Computed values

thoreaulite (SnTa$_2$O$_6$); r²SCAN; mean distance d$_{avg}$ of the 6 nearest atoms from the Ta site: 2.007 Å
C22H14N2 in P21/c, at 1 GPa; HSE06+D3(BJ); calculated smallest valence-to-conduction band gap at the same k-point: 2.797 eV
In$_2$Ga$_3$P$_5$ in Cm, -2.4% uniaxial strain along [010]; SevenNet-0+D3(BJ) (machine-learned potential); cell volume per atom: 21.9 A^3/atom
Ru3PtAl4 in Pmmm; PBEsol; incompressibility: 218 GPa
Ni$_2$GaSnAl in P2$_1$/m; r2SCAN+rVV10; cell volume per atom: 14.8 A^3/atom
LaRu$_2$AsP in I4mm; PBEsol; heat of formation: -0.94 eV atom⁻¹
SrB$_2$PtO$_6$ in R$\bar{3}$, -2.4% biaxial strain in the (0001) plane; mBJ; effective mass of electrons: 2.10 mₑ
CuAgZnBr$_4$ in P1, P1 order with 50% unlike pairs; r²SCAN; density ρ: 4.774 g/cc; mean nearest-neighbour (NN) spacing: 2.415 Å; a-axis lattice constant: 7.892 Å; lattice parameter b: 8.342 Å; cell length c: 9.867 Å